* dimerized Si(100) (2×1) fully covered by OH/H pairs, one per dimer, with the OH groups in line along one side of the row, C atom (in a molecule with no bond to the surface; bonded to O and 2 C) of intact adsorbed acetone, θ = 0.85 nm⁻²: HSE06 ΔSCF on r2SCAN+rVV10 geometries (remark: not checked against measurements; the surface is metastable, as it has a lower form; at best metastable, as a reacted form is lower; less sure, as electrons probably drifted into a level that the hole pulls down; a charge-transfer final state, so the main line may lie higher) core-level C 1s binding-energy shift (relative to C bonded to O and 2 C in gaseous acetone) -1.55 eV
* clean (110) surface of In0.5Ga0.5As, O atom (bonded to Mo) of intact adsorbed MoO2Cl2, θ = 0.69 nm⁻²: r2SCAN ΔSCF on r2SCAN+rVV10 geometries (remark: not checked against measurements; the alloy is an ordered stand-in) initial-state contribution to the oxygen 1s chemical shift from oxygen bonded to molybdenum in MoO2Cl2 vapour -0.22 eV
* clean bixbyite In2O3(111) surface, F atom (bonded to 3 In of the surface) of reacted ClF3 (split into ClF2 (on In and O) and F (on In)), θ = 0.56 nm⁻²: r2SCAN ΔSCF on r2SCAN+rVV10 geometries (remark: not checked against measurements; other products may be lower) F 1s CLS relative to gas-phase ClF3 (F bonded to Cl, averaged over 3 atoms) -3.50 eV, initial-state contribution to the F 1s core-level shift relative to F bonded to Cl in gaseous ClF3, a mean over 3 such atoms -1.91 eV, final-state (screening) contribution to the F 1s binding-energy shift relative to F bonded to Cl in gaseous ClF3, averaged over 3 such atoms -1.59 eV
* a 2-atom Nb cluster on bare Ge(100), with buckled dimers (p(2×2)), lowest form found, unreacted with the surface: HSE06+D3(BJ)//r2SCAN+rVV10 (remark: the same calculation in r2SCAN+rVV10 missed its lab check; may include a change of the surface itself; rests on an intact structure that is metastable against reacting with the surface) per-atom dissociation energy of the supported cluster into isolated adatoms -0.11 eV, E_(N−1) + E1 − EN (adsorbed clusters and isolated adatom) -0.21 eV, per-atom atomisation energy of the adsorbed cluster into gas-phase atoms, leaving the clean slab 5.42 eV
* HF-modified GaN(0001) (3.8 HF adsorbed per nm², top Ga initially 75% OH-capped and 25% H2O-capped), A = 1.05 nm² per surface cell: RPBE//r2SCAN+rVV10 (remark: a rebuilt layer, which a real surface needn't reach; the polar slab has an unscreened field; the starting surface has a lower form) modification-induced vacuum level shift, measured against the potential deep inside the slab 0.73 eV
* amorphous Ga-Zn oxide (Ga:Zn = 5:1), O atom (bonded to 3 Ga; 3.09 Å from the defect) at interstitial H (charge -1; as a hydroxyl; nearest metals Ga at 2.4 Å, Ga at 2.5 Å, Ga at 2.8 Å, Ga at 3.0 Å and Ga at 3.2 Å): HSE06 on r2SCAN geometries (remark: such values missed their lab check; a learned potential made the glass; metals trap two of the electrons; includes a lasting rearrangement of the glass) ¹⁷O C_Q 6.63 MHz
* monoclinic Ga2O3, V_O-Al_Ga complex, CN(O site) = 3 Ga at 1.91 Å on average, CN(Ga site) = 6 O at 2.00 Å on average, total moment 1 μ_B in the +1 charge state and 0 μ_B in the 0 charge state, using the metastable structure of the 0 charge state: HSE06 (remark: one charge is never the lowest (negative U); the pair isn't bound at some charges; the host also self-traps holes; such values missed their lab check) full width at half maximum of the emission band at 0 K for hole capture at charge 0 0.52 eV
* Al(100) + 12.6 Br/nm² (adsorbed on the bare surface), reaction 1/2 Br2(g) → Br(surface), A = 1.27 nm² per surface cell: r2SCAN+rVV10 (remark: this method missed its lab check; a rebuilt layer, which a real surface needn't reach) coverage-averaged reaction energy, 0 → this coverage -1.95 eV, coverage-averaged reaction energy, 9.4 nm⁻² → this coverage -1.84 eV
* Mn replacing Si at the coincidence heterointerface of the tetragonal polymorph of WSi2, (110) face, and the Ti-terminated (111) face of TiN, interfacial solute density of one atom per 0.71 nm², 4:9 surface cells in coincidence at 0.2°, TiN side strained by 1.2% and 0.4%: r2SCAN (remark: this method missed its lab check; an idealized interface, with no sites tried inside the TiN; the conductor would break within itself first) free-surface minus interface segregation energy per solute atom (Rice-Wang, negative = embrittling), with the solute on the TiN fracture surface 0.98 eV, solute effect on work of separation, ΔW_sep per unit area, solute on the TiN cleavage surface 0.22 J/m2
* a-In–Ga–Zn–O with cation ratio In:Ga:Zn = 3:1:2, O atom (bonded to 3 In and 1 Ga; 3.69 Å from the defect) at interstitial H (charge -1; as a hydroxyl; nearest metals Ga at 2.6 Å, In at 2.7 Å, In at 2.7 Å, Zn at 2.8 Å and Zn at 2.8 Å): r2SCAN (remark: such values missed their lab check; a learned potential made the glass; metals trap two of the electrons, and in HSE06 such forms are almost never as stable as charge +1; includes a lasting rearrangement of the glass) ¹⁷O C_Q 2.47 MHz, asymmetry parameter of the nuclear quadrupole interaction 0.42
* reaction Co(tmeda)Cl* → CoCl* + tmeda* on Co/Si-terminated CoSi2(110), tmeda: tetramethylethylenediamine: r2SCAN+rVV10//rev-vdW-DF2 (remark: this method puts whole depositions too far uphill) surface reaction energy ΔE, each adsorbate in its own cell -0.67 eV
* α-cristobalite SiO2(101) with single silanols (one OH per surface Si) at 4.9 per nm², reaction O-Co(C5H5)* + NH3 → O-Co(NH2)* + CpH (co-reactant's ligand exchange; following O-H* + CoCp2 → O-Co(C5H5)* + CpH; the grafted Co is bonded to one O and one OH of the surface), lateral cell area of 1.63 nm²: transition-state theory on HSE06-D3(BJ)//r2SCAN+rVV10 (remark: r2SCAN+rVV10 missed its lab check on barriers; a spin crossing wasn't calculated; its electronic state is in doubt; the products lie above the transition state; the reference surface isn't in its lowest form) log rate (base 10, s⁻¹ per free site) with the gas at 1 Torr as the initial state, at 300 °C -5.9, log rate (base 10, s⁻¹ per free site) with the gas at 1 Torr as the initial state, at 400 °C -5.0
* La2O3(0001) (hexagonal phase, clean surface), Si atom (in Cl4Si2; bonded to 2 Cl and Si, and to O of the surface; one of 2 alike) of reacted Si2Cl6 (split into Cl4Si2 (on La and O) and 2 × Cl (on La)), θ = 0.83 nm⁻²: r2SCAN on r2SCAN+rVV10 geometries (remark: other products may be lower) ground-state q_Bader(Si) 2.32 e
* gaseous AlH(OiPr), name: hydrido(isopropoxo)aluminium: G0W0@ωB97X-D3(BJ)//ωB97X-D3(BJ) (remark: not checked against measurements) ionisation energy of occupied level 7, counted from the highest, degenerate levels grouped 12.9 eV, ionisation energy of occupied level 8, counted from the highest, degenerate levels grouped 13.2 eV, ionisation energy of occupied level 9, counted from the highest, degenerate levels grouped 13.8 eV, ionisation energy of occupied level 10, counted from the highest, degenerate levels grouped 13.9 eV, ionisation energy of occupied level 11, counted from the highest, degenerate levels grouped 14.9 eV, ionisation energy of occupied level 12, counted from the highest, degenerate levels grouped 15.5 eV
* a-In–Ga–Zn–O with cation ratio In:Ga:Zn = 10:1:1, In atom (neighbours O at 2.09, 2.09 and 2.18 Å; H at 2.00 Å; nearest metal In at 2.98 Å; 1.88 Å from the defect) with the most spin in its sphere at an O vacancy holding one H (charge 0; as H on metal; the missing O was bonded to 4 In; nearest metals In at 1.9 Å, In at 2.0 Å, In at 2.5 Å, In at 2.9 Å and In at 4.1 Å): HSE06 on r2SCAN geometries (remark: a learned potential made the glass; it may ionize in a larger cell; this form is never the stable one in HSE06) integrated s spin density within the atom's PAW sphere 0.064 electrons, p-orbital spin population in the atom's PAW sphere 0.059 electrons, spin-up minus spin-down d occupation in the atom's PAW sphere 0.011 electrons
* buckled-dimer Si0.5Ge0.5(100)p(2×2) surface without adsorbates, C atom (bonded to 3 H and Si; one of 6 alike) of intact adsorbed SiMe3(NHSiMe3), θ = 0.82 nm⁻²: r2SCAN ΔSCF on r2SCAN+rVV10 geometries (remark: its lab check passed, but had no case like this; one random arrangement of the alloy) EB(C 1s) (adsorbate-free surface E_vac = 0, calibrated to one experimental line) 289.74 eV
* missing O atom with 2 Cl atoms added, near the boundary of amorphous SiO2 on amorphous InGaZnO4, at a depth of 1.3 Å in amorphous InGaZnO4 from interface 1: HSE06 (remark: one site in one model; its depth differs with its charge; this method missed its lab check) isotropic HFCC (17O) of the atom with the largest spin population, charge state +1 -43.5 MHz
* decomposition of SiH3Cl* to SiH2Cl* + H* on Ru/Si-terminated RuSi(110) in the CsCl structure type, preloaded with 14.4 Si/nm², lateral cell area: 0.97 nm²: optB88-vdW//rev-vdW-DF2 (remark: the same calculation in rev-vdW-DF2 missed its lab check on clean surfaces' barriers; it binds differently on the clean surface) ΔEa,app (covered − clean), with gas-phase reference states 1.57 eV
* monoclinic ZrO2 (P21/c, #14), N_O-Al_Zr complex, C1-symmetric defect at the 3-fold O site, q = +2: RPBE at r2SCAN's lattice average distance between the defect N atom and 2 neighboring O atoms 1.450 Å, average distance between the defect Al atom and 3 neighboring O atoms 1.871 Å
* SiO2 on the Si3N4 substrate, Si atom (bonded to 3 N at 1.82 to 1.93 Å; 5.5 Å from the defect's centre; 2.1 Å into the amorphous Si3N4 from the interface) at a Si dangling bond (backed by three N) with Al in place of the Si (charge -3; spin moment 1 μB; 2.1 Å into the amorphous Si3N4 from the interface) in a stack: HSE06 ΔSCF (remark: atoms' shifts narrowly missed their lab check; one small model of the interface; the mean of any spin-split line; the frozen core made Si's shifts 12% too large in test molecules) core-level shift (CLS) of Si 2p from its mean binding energy inside the pristine (defect-free) amorphous Si3N4 -3.07 eV
* cubic diamond (C), Si_C-Be_C complex, charge 0, atom: Be with 6 C at 1.62 to 1.95 Å and 1 Si at 1.95 Å, part of the defect: HSE06 ΔSCF on r2SCAN geometries (remark: such values missed their lab check, which had only other elements; one k-point can split like atoms by about 0.3 eV) Be 1s core-level binding energy shift relative to substitutional Be on the C site in charge state -2 6.80 eV
* bond-breaking attack by aqueous HF, with H3O⁺ present, on the Hf–O bond of the Hf-silicate model cluster HfF3–OSi(OH)3, alternative to the lowest reaction path found, bond from metal to entering group formed first, 3 extra explicit waters, c(etchant) = 1 mol/L, etchant fragments already together: PBE0-D3(BJ)/SMD//B3LYP-D4 (remark: this method missed its lab check; the metal has fewer neighbors than in many solids, so may react far more easily than its film; the metal may hold too few waters; ωB97M-V's barriers on metals are below measured ones; forms with a further bridge, which can be much lower, were left out) free energy of activation ΔG_act (25 °C, max. rise from reactants or any prior minimum) 54.6 kJ/mol
* a-TiO2(001) (a = anatase), initially bare, with 7.0 O per nm² each replaced by 2 Cl, reaction O(surface) + Cl2(g) → 2 Cl(surface) + 1/2 O2(g), A = 1.28 nm² per surface cell: RPBE//r2SCAN+rVV10 (remark: not checked against measurements; a rebuilt layer, which a real surface needn't reach; the starting surface has a lower form) coverage-averaged reaction energy, 0 → this coverage -0.02 eV
* TiSi (Pnma), free-standing 1.02 nm diameter [010] nanowire, 20 atoms per repeat, as Ti10Si10, 300 K, current along the wire: RPBE on rescaled r2SCAN geometries (remark: not checked against measurements) ballistic conductance G with a rigid -0.2 eV shift of the Fermi level 4.44 G₀, ballistic conductance G with a rigid -0.1 eV shift of the Fermi level 3.82 G₀, ballistic conductance G with a rigid +0.1 eV shift of the Fermi level 3.36 G₀, ballistic conductance G with a rigid +0.2 eV shift of the Fermi level 3.83 G₀
* polar Pca2_1 Hf0.5Zr0.5O2(001) slab between the N faces of two TiN(111) electrodes shorted together, 8 cation planes thick, ordered alloy, rock-salt TiN strained to the film, abrupt single-domain model, polarization relative to cubic fluorite, 1/2 O removed per outermost cation at the top interface, polarized away from the top interface: RPBE on r2SCAN+rVV10 geometries (remark: not checked against measurements; an electrode reconstructed in the reference capacitor) shift in the top-electrode electron injection barrier, referenced to the stoichiometric interface -0.24 eV
* TiBr4 adsorbed on Al-terminated γ-TiAl(110) precovered with 8.8 CH3 per nm², 1.37 nm² cell: r2SCAN+rVV10//rev-vdW-DF2 (remark: the same calculation in rev-vdW-DF2 missed its lab check on clean surfaces; the surface itself rearranges; the energy of spin polarization is rev-vdW-DF2's; the layer rearranges into a lower form than its reference; the search may have missed a lower arrangement of the layer; may include a further rebuilding of the surface; the layer is metastable; the slab's lower magnetic state isn't used; it binds differently on the clean surface) change in E_ads with respect to the pristine surface (positive = less strongly bound) 1.89 eV
* bare (100) surface of TiN, ordered monolayer of the sulfonic acid C4H10O3S (R-SO3H → RSO3* + ½ H2, R = butyl), molecular coverage 4.48 nm⁻², 2 per periodic cell: r2SCAN+rVV10 on rev-vdW-DF2 geometries (remark: this kind of calculation missed its lab check; such changes were mostly too negative) Φ_coated − Φ_uncoated 1.21 eV
* AlClF2* → AlF2* + Cl* on the Al-terminated NiAl(100) surface: optB88-vdW//rev-vdW-DF2 (remark: the same calculation in rev-vdW-DF2 missed its lab check) ETS − EIS, with the adsorbed reactant as initial state 0.28 eV, transition-state level on the energy profile, with the gas-phase reactant as zero -2.52 eV
* Ru(0001)-p(2×2)-O (θ = 1/4, hcp sites), C atom (in a molecule with no bond to the surface; bonded to 3 H and Si; 3.2 Å above the adsorbate-free surface's top heavy atom; one of 2 alike) of intact adsorbed SiMe3(OMe), θ = 0.99 nm⁻²: RPBE ΔSCF on r2SCAN+rVV10 geometries (remark: its lab check passed, but had no case like this; the hole is probably overscreened in this small cell) EB(C 1s) (EF = 0, calibrated to one experimental line) 284.62 eV
* Pd2Si (P-62m, #189), Co_Pd, most favorable crystallographically distinct site, rich conditions limited only by the pure elements or spontaneous vacancies, no other intermetallics or compounds included: optB86b-vdW on r2SCAN geometries (remark: not checked against measurements) heat of solution of bulk cobalt at the Pd-rich limit 0.68 eV, heat of solution of bulk cobalt at the Si-rich limit -0.34 eV
* bare Ta(110), ordered monolayer of the carboxylic acid C12H25NO2 (R-COOH → RCOO* + ½ H2, R = 11-aminoundecyl), 4.35 molecules per nm², 1 per cell: BEEF-vdW on rev-vdW-DF2 geometries (remark: not checked against measurements) substrate work function before coating 5.01 eV
* reaction AlH(CH3)2* → AlH(CH3)* + CH3* on Al-terminated RuAl(100) precovered with 2.5 acac per nm², 1.61 nm² cell, acac: acetylacetonate: r2SCAN+rVV10//rev-vdW-DF2 (remark: the same calculation in rev-vdW-DF2 missed its lab check on clean surfaces' barriers; the layer rearranges into a higher form than its reference, and a lower one may exist; the clean surface's cell may differ in width) ΔEa,app (covered − clean), with gas-phase reference states 0.78 eV